{"formula": "GaAgZnCa", "sg": "F-43m", "case": "in the CaMgAgGa lattice", "xc": "PBEsol+SOC", "DOS within ~0.2 eV of EF [states/eV per atom]": 0.452, "mean Fermi velocity ⟨vF⟩ [10⁵ m/s]": 7.523}
{"formula": "IrBa2O4", "sg": "I4/mmm", "xc": "PBEsol", "DOS within ~0.2 eV of EF [states/eV per atom]": 0.512}
{"formula": "InSr2", "sg": "I4/mmm", "xc": "rev-vdW-DF2", "DOS within ~0.2 eV of EF [states/eV per atom]": 0.803, "mean Fermi velocity ⟨vF⟩ [10⁵ m/s]": 4.543}
{"formula": "cubic Laves phase Cr2Ta", "xc": "r2SCAN+SOC", "DOS within ~0.2 eV of EF [states/eV per atom]": 0.878}
{"formula": "CuAuBa2", "sg": "R3m", "case": "uniaxial strain ∥ [1-100]: +2.4%, transverse dimensions constant", "xc": "TM", "DOS within ~0.2 eV of EF [states/eV per atom]": 0.707, "mean Fermi velocity ⟨vF⟩ [10⁵ m/s]": 3.385}
{"formula": "PbPtLi2Sr", "sg": "I4mm", "xc": "BEEF-vdW", "DOS within ~0.2 eV of EF [states/eV per atom]": 0.400}
{"formula": "Zr3S5Te", "sg": "P3m1", "case": "+3% uniaxial strain along [11-20]", "xc": "r2SCAN+D3(BJ)", "DOS within ~0.2 eV of EF [states/eV per atom]": 0.180, "elastic strain energy [meV atom⁻¹]": 7.605, "uniaxial stress (tension positive) [GPa]": 3.325}
{"formula": "TiBa2S2Te2", "sg": "I4/mmm", "xc": "MGGAC", "DOS within ~0.2 eV of EF [states/eV per atom]": 0.099}
{"formula": "CrSeTe", "sg": "P3m1", "xc": "v2-sregTM", "DOS within ~0.2 eV of EF [states/eV per atom]": 0.499, "mean Fermi velocity ⟨vF⟩ [10⁵ m/s]": 4.773, "spin polarization around the Fermi energy [%]": 43.58, "largest local spin magnetic moment μ_spin [μB]": 2.799}
{"formula": "ZrTe2", "sg": "R-3m", "case": "-2.4% uniaxial strain along [11-20]", "xc": "HSEsol+SOC", "DOS within ~0.2 eV of EF [states/eV per atom]": 0.206, "mean Fermi velocity ⟨vF⟩ [10⁵ m/s]": 5.041}
{"formula": "AlGa3N2As2", "sg": "Pmm2", "xc": "PBEsol", "DOS within ~0.2 eV of EF [states/eV per atom]": 0.158}
{"formula": "InScLiCa", "sg": "F-43m", "case": "in the CaMgScIn lattice", "xc": "LDA (VWN)", "DOS within ~0.2 eV of EF [states/eV per atom]": 0.760, "mean Fermi velocity ⟨vF⟩ [10⁵ m/s]": 2.901}
{"formula": "NbWO4", "sg": "Imm2", "xc": "r²SCAN", "DOS within ~0.2 eV of EF [states/eV per atom]": 0.311}
{"formula": "Cu4NiCo", "sg": "P4/mmm", "xc": "LDA", "DOS within ~0.2 eV of EF [states/eV per atom]": 0.754, "spin polarization around the Fermi energy [%]": -35.36, "largest local spin magnetic moment μ_spin [μB]": 1.563}
{"formula": "Rh3RuMo2Si2", "sg": "I4mm", "case": "ε_[110] = -2.4%, uniaxial", "xc": "r²SCAN", "DOS within ~0.2 eV of EF [states/eV per atom]": 0.420, "elastic strain energy [meV atom⁻¹]": 11.84, "uniaxial stress (tension positive) [GPa]": -12.12}
{"formula": "Ba3Y", "sg": "P4/mmm", "xc": "HSE06", "DOS within ~0.2 eV of EF [states/eV per atom]": 1.174}
{"formula": "Cu4NiTa", "sg": "F-43m", "case": "in the TaPtCu4 lattice", "xc": "HSE06", "DOS within ~0.2 eV of EF [states/eV per atom]": 0.447}
{"formula": "MgSc3Pd2", "sg": "P4/mmm", "xc": "HISS", "DOS within ~0.2 eV of EF [states/eV per atom]": 0.437, "Hill-averaged shear modulus GH [GPa]": 45.96, "isotropic Young's modulus in the Voigt–Reuss–Hill (VRH) scheme [GPa]": 116.1, "second-order elastic constant C11 [GPa]": 161.7, "second-order elastic constant C12 [GPa]": 66.95, "second-order elastic constant C13 [GPa]": 49.40}
{"formula": "MgHg3RhNi", "sg": "C2/m", "case": "at 4 GPa", "xc": "r2SCAN+rVV10", "DOS within ~0.2 eV of EF [states/eV per atom]": 0.405}
{"formula": "ZnTi2N MAX phase", "case": "+2% biaxial strain parallel to (0001), zero out-of-plane strain", "xc": "TM", "DOS within ~0.2 eV of EF [states/eV per atom]": 0.486, "elastic strain energy [meV atom⁻¹]": 11.28, "average in-plane normal stress (+ tensile, − compressive) [GPa]": 7.239}
{"formula": "ZnAgAu2", "sg": "P4/mmm", "case": "external pressure of 9 GPa", "xc": "HSE06", "DOS within ~0.2 eV of EF [states/eV per atom]": 0.232, "mean Fermi velocity ⟨vF⟩ [10⁵ m/s]": 12.47}
{"formula": "AlZrHf2C4", "sg": "Pmmm", "xc": "r²SCAN", "DOS within ~0.2 eV of EF [states/eV per atom]": 0.381}
{"formula": "TiCr5Ga2", "sg": "P-4m2", "xc": "HSE06", "DOS within ~0.2 eV of EF [states/eV per atom]": 0.413}
{"formula": "CaLaTi2O6", "sg": "R32", "xc": "MS-PBEl", "DOS within ~0.2 eV of EF [states/eV per atom]": 0.311}